Computed values

SrCaYRuO6 in Pc, (010) surface, ending in O over O and Ca, from the bulk band edges
functional: DFT-r2SCAN
electron affinity: 4.3 eV

Au1 Ga1 O2 (01-12) in R-3m, top layer O, then AuGa, from the bulk band edges
functional: DFT-r2SCAN
electron affinity: 4.8 eV

ordered SrZr0.5Ti0.5O3 (100) in I4/m, top layer O, then O and Sr2ZrTiO2, from the bulk band edges
functional: DFT-r2SCAN
electron affinity: 3.2 eV

Br1 Cs1 F6 (11-20) in R-3, top layer F, then F and F, from the bulk band edges
functional: DFT-HSE06
electron affinity: 3.7 eV

Li5NbO5 in C2/m, (110) surface, ending in half a plane of O over 2 Li, from the bulk band edges
functional: DFT-r2SCAN
electron affinity: 2.3 eV

ordered Mg0.2Hg0.8Te (001) in I-4m2, top layer a half layer of Hg, then Te, Hg, Te and Mg, from the bulk band edges
functional: r2SCAN+rVV10
electron affinity: 4.9 eV

ordered CuGa0.75Al0.25Se2 (001) in P1, top layer Se, then Ga, Se, Ga, Se, Cu, Se, Cu, Se and Ga, from the bulk band edges
functional: DFT-r2SCAN
electron affinity: 4.4 eV

O7 Sc3 W1 (001) in C222_1, top layer a half layer of Sc2O3, then 2 O, from the bulk band edges
functional: DFT-HSE06
electron affinity: 3.0 eV

Be1 Te4 Zn3 (001) in I-42m, top layer a half layer of Zn, then 2 Te, from the bulk band edges
functional: r2SCAN+rVV10
electron affinity: 2.8 eV

monoclinic TbNbO4 (11-1), top layer O, then Tb, from the bulk band edges
functional: DFT-HSE06
remark: 4f levels left out
electron affinity: 1.4 eV

Ag1 In1 O5 S1 (100) in C2/c, top layer O, then O and AgInOS, from the bulk band edges
functional: DFT-HSE06
electron affinity: 3.8 eV

InGa3Sb4 in P-43m, (110) surface, ending in InGaSb2 over Ga2Sb2, from the bulk band edges
functional: r2SCAN+rVV10
electron affinity: 4.4 eV

Fe2 O9 S2 (11-1) in C2/m, top layer O (out of OS), then O, S (out of OS) and O, from the bulk band edges
functional: DFT-HSE06
electron affinity: 6.6 eV

Ba1 O3 Te1 (010) in P2_1/m, top layer O, then BaTeO, from the bulk band edges
functional: DFT-HSE06
electron affinity: 2.6 eV

CsAuCl4 in C2/c, (001) surface, ending in half a plane of Cs over Cl, from the bulk band edges
functional: r2SCAN+rVV10
electron affinity: 4.5 eV

RuSeS in P213, (111) surface, ending in 3 Se over S, from the bulk band edges
functional: DFT-r2SCAN
electron affinity: 5.7 eV